Simulation summary

TiTaMn<sub>3</sub>Co [P6<sub>3</sub>mc, no. 186], treated as non-magnetic | r²SCAN | E<sub>form</sub> 0.0 eV per atom
LiCr<sub>4</sub>AlC<sub>2</sub> [Pmma, no. 51] | r²SCAN | shear modulus 93 GPa | Young's modulus 218 GPa
(031) K<sub>4</sub>CdO<sub>3</sub> surface [Imm2, no. 44] | r2SCAN+rVV10 (remark: may be polar) | specific surface energy 0.4 J m-2
NiZr<sub>2</sub>O<sub>5</sub> [P-1, no. 2] | r2SCAN+U | E<sub>form</sub> -3.1 eV per atom
MgScZrN3 [Cmcm], (001) surface | r²SCAN | specific surface energy 1.3 J m-2
AlRuO<sub>4</sub> [I4<sub>1</sub>md, no. 109] | r²SCAN | shear modulus 111 GPa | Young's modulus 288 GPa
Sr<sub>2</sub>ZnO<sub>2</sub>(SeO<sub>4</sub>) [P2<sub>1</sub>, no. 4] | r²SCAN | E<sub>form</sub> -2.0 eV per atom
(10-10) HfNbMn<sub>3</sub>Ga surface [P6<sub>3</sub>mc, no. 186] | r²SCAN | WF 4.1 eV
takedaite (Ca<sub>3</sub>(BO<sub>3</sub>)<sub>2</sub>) | r2SCAN, of the electrons alone, at long wavelengths | index of refraction (n) 1.736 | n<sub>max</sub> − n<sub>min</sub> 0.114
Cr<sub>3</sub>Ni<sub>3</sub>Pd [Cm, no. 8] | r²SCAN | magnetization M 0.0 μ_B/atom
BiFeSiO<sub>5</sub> [Cc, no. 9] | r2SCANh | E<sub>form</sub> -2.1 eV per atom
ThNi2Al3 [P6/mmm], (20-21) surface, no spin | r²SCAN | specific surface energy 1.8 J m-2
Hf<sub>2</sub>Ge [I4/mcm, no. 140] | r²SCAN | mean atomic volume 19 A^3/atom
CrFe3As3 [P21/m] | r2SCAN+rVV10 | maximum local magnetic moment 3.14 Bohr magnetons | saturation magnetization 0.00 T | abs((N_↑ − N_↓)/(N_↑ + N_↓)) at E<sub>F</sub> 0.00 % | magnetic energy difference ΔE = E<sub>other</sub> − E<sub>FM</sub> (lowest-energy other order) -32 meV per magnetic atom
MgCoPdO<sub>3</sub> [Imm2, no. 44] | r2SCAN+U | E<sub>form</sub> -1.5 eV per atom
Y<sub>4</sub>MgFe [F-43m, no. 216] | r²SCAN | bulk modulus 44 GPa
Ti<sub>8</sub>Pt<sub>9</sub>Ge<sub>8</sub> [F-43m, no. 216], treated as non-magnetic | r²SCAN | E<sub>form</sub> -0.9 eV per atom
MnFe<sub>5</sub>Pt<sub>2</sub> [P-4m2, no. 115] | r²SCAN | bulk modulus 182 GPa
SrBiCoSbO<sub>6</sub> [Ama2, no. 40] | r2SCAN+U | mass per unit volume 6.24 g cm⁻³ | energy above the convex hull of competing phases 130 meV per atom
Na<sub>2</sub>ZnBe<sub>2</sub>O<sub>4</sub> [Cm, no. 8] | r²SCAN | bulk modulus 65 GPa
CaSiAs<sub>2</sub>S<sub>6</sub> [P1, no. 1] | r²SCAN | E<sub>form</sub> -0.8 eV per atom
ZrNb2O6 [P42/mnm] | HSE06 | mean atomic volume 12 A^3/atom
Ti2MoFe6 [R-3m] | PBEsol (remark: the magnetic order is undecided) | magnetization M 0.0 μ_B/atom
NiTh<sub>5</sub>N<sub>4</sub> [Cmcm, no. 63] | the learned potential PET-OMATPES, at its own relaxed structure and not DFT's | volume after relaxation with a machine learning potential 18.07 A^3/atom | formation energy from a machine learning potential at its own optimized geometries -1.445 eV per atom | energy relative to competing phases from a machine-learning potential at its own optimized geometries 26 meV per atom
LuMgTiH<sub>7</sub> [P4mm, no. 99] | r2SCAN+rVV10 | E<sub>form</sub> -0.4 eV per atom
NaLiHgO2 [P4/nmm] | r²SCAN | bulk modulus 52 GPa
MgCrF6 [R-3] | r2SCAN+U | E<sub>form</sub> -3.1 eV per atom
BaCuGaP<sub>2</sub> [Cccm, no. 66] | r²SCAN | magnetization M 0.0 μ_B/atom
Zn<sub>2</sub>PdIrS<sub>5</sub> [P-1, no. 2] | r2SCAN+rVV10 | mean atomic volume 18 A^3/atom
NiIn<sub>4</sub>C<sub>2</sub> [C2/m, no. 12] | r²SCAN | magnetization M 0.0 μ_B/atom
ReSi<sub>18</sub>N<sub>30</sub>H<sub>11</sub> [P1, no. 1], start: r²SCAN | derived from DFT (r2SCAN) | r²SCAN bandgap before the G₀W₀ correction 0.96 eV
Co<sub>8</sub>Sn [R-3, no. 148] | r²SCAN | shear modulus 74 GPa | Young's modulus 194 GPa